{"formula": "Rb₂LiRhBr₆", "sg": "P3̄m1, #164", "xc": "AM05", "effective mass of electrons [m₀]": 1.09}
{"formula": "Ta₃P₅", "sg": "Cmcm, #63", "xc": "DFT-PBEsol", "N(E) within ~0.4 eV of E_F [states/eV per atom]": 0.427, "Voigt–Reuss–Hill shear modulus [GPa]": 51.26, "Hill-averaged Young's modulus [GPa]": 132.9, "Poisson's ratio ν_H in the Hill approximation": 0.296, "polycrystalline longitudinal elastic wave velocity v_l [km s⁻¹]": 4.574, "transverse wave speed c_T in a polycrystalline solid [km s⁻¹]": 2.462}
{"formula": "Zn₂SeTe", "sg": "R3m, #160", "xc": "DFT-r2SCAN", "ΔE_f [eV/atom]": -0.68}
{"formula": "molybdenum triboride", "sg": "C2/m, #12", "xc": "DFT-PBEsol", "wavenumber of the lowest-lying optical phonon at the Brillouin zone centre (negative if imaginary) [1/cm]": 203.9}
{"formula": "LiCuS", "sg": "P6₃/mmc, #194", "xc": "DFT (LDA)", "remark": "doubtful: it includes the strain energy of another functional's geometry", "ΔE_f [eV/atom]": -0.79}
{"formula": "NaTlS₅", "sg": "Cm, #8", "xc": "DFT-r2SCAN", "ΔE_f [eV/atom]": -0.42}
{"formula": "YMg₂SbO₆", "sg": "R3, #146", "xc": "SevenNet-0 (machine-learned potential)", "Voigt–Reuss–Hill shear modulus [GPa]": 71.29, "Hill-averaged Young's modulus [GPa]": 183.2, "single-crystal elastic constant C11 [GPa]": 244.0, "single-crystal elastic constant C12 [GPa]": 106.5, "single-crystal elastic constant C13 [GPa]": 89.91, "single-crystal elastic constant C33 [GPa]": 219.0}
{"formula": "BaLaCuS3", "sg": "Cmcm", "xc": "DFT-PBEsol", "ΔE_f [eV/atom]": -1.78}
{"formula": "KMgAgTe₂", "sg": "I4̄m2, #119", "xc": "PBEsol+SOC", "remark": "doubtful: it includes the strain energy of another functional's geometry", "ΔE_f [eV/atom]": -0.72}
{"formula": "Zr₄CuAg", "sg": "P4/mmm, #123", "xc": "MACE-MPA-0 (machine-learned potential)", "Voigt–Reuss–Hill shear modulus [GPa]": 38.24, "Hill-averaged Young's modulus [GPa]": 102.2, "single-crystal elastic constant C11 [GPa]": 157.9, "single-crystal elastic constant C12 [GPa]": 63.26, "single-crystal elastic constant C13 [GPa]": 93.87, "single-crystal elastic constant C33 [GPa]": 120.8}
{"formula": "PbSi₄C", "sg": "Imm2, #44", "case": "uniaxial strain ε = -3.6% along [010]", "xc": "DFT-r2SCAN", "mean atomic volume [Å³ per atom]": 18.9}
{"formula": "TaPt", "sg": "Pmma, #51", "case": "uniaxially strained by +2% along [001], zero transverse strain", "xc": "MACE-MPA-0 (machine-learned potential)", "strain-induced change in total energy [meV per atom]": 7.773, "tension-positive uniaxial stress [GPa]": 7.281}
{"formula": "CsRb2Mg3H9", "sg": "R3m", "xc": "PET-OMAD-S+D3(BJ) (machine-learned potential)", "ΔE_f [eV/atom]": -0.33}
{"formula": "HfTiCN", "sg": "R3m, #160", "xc": "DFT-r2SCAN", "mean atomic volume [Å³ per atom]": 11.0}
{"formula": "Cs₂Na₂Mg₄SbAs₃", "sg": "I4mm, #107", "case": "ε_biax = -3.6% in the (001) plane", "xc": "DFT-r2SCAN", "strain perpendicular to the (001) plane [%]": 2.679}
{"formula": "Ba₂FeAgO₆", "sg": "Fm3̄m, #225", "xc": "DFT-PBEsol", "remark": "not the ground state; without LO-TO splitting", "maximum zone-center phonon frequency (no LO-TO splitting) [1/cm]": 582}
{"formula": "Sc3Hf2AlRh6", "sg": "Immm", "xc": "MACE-MPA-0 (machine-learned potential)", "mean atomic volume [Å³ per atom]": 16.5}
{"formula": "Ga₆Sb₃Se₂S", "sg": "C2/m, #12", "xc": "DFT-PBEsol", "D_calc [g/cm3]": 6.373, "avg. NN distance r_NN [angstrom]": 2.706, "cell length a [angstrom]": 6.655, "cell length b [angstrom]": 11.52, "cell length c [angstrom]": 6.982, "lattice parameter β (conventional cell) [deg]": 108.6}
{"formula": "CuAl₅", "sg": "P1̄, #2", "xc": "DFT-HSE06", "N(E) within ~0.2 eV of E_F [states/eV per atom]": 0.281}
{"formula": "FrKBr₂", "sg": "R3̄m, #166", "xc": "DFT-PBEsol", "single-crystal elastic constant C13 [GPa]": 11.10, "single-crystal elastic constant C33 [GPa]": 19.80, "single-crystal elastic constant C44 [GPa]": 10.64, "Poisson's ratio ν_H in the Hill approximation": 0.294, "polycrystalline longitudinal elastic wave velocity v_l [km s⁻¹]": 2.281, "transverse wave speed c_T in a polycrystalline solid [km s⁻¹]": 1.232}
{"formula": "Mo₄SnPN₂", "sg": "P6̄m2, #187", "xc": "HISS", "calculated bandgap energy [eV]": 0.00}
{"formula": "Mg₂HgZnTe₄", "sg": "Pmm2, #25", "case": "ε_biax = -0.8% in the (100) plane", "xc": "PBE0", "calculated lowest direct band-gap energy E_dir [eV]": 2.460}
{"formula": "TiZn₃", "sg": "P4/mmm, #123", "xc": "DFT-r2SCAN", "ρ_ab (phonon-limited, 300 K) [micro-ohm cm]": 11.65, "e-ph resistivity at 300 K (I ∥ c) [micro-ohm cm]": 14.98, "electron-phonon coupling strength λ": 0.319, "mean free path l_e of conduction electrons at 300 K [nm]": 8.559}
{"formula": "BaPdCdGa", "sg": "R3m, #160", "xc": "DFT-PBEsol", "wavenumber of the lowest-lying optical phonon at the Brillouin zone centre (negative if imaginary) [1/cm]": 64.77}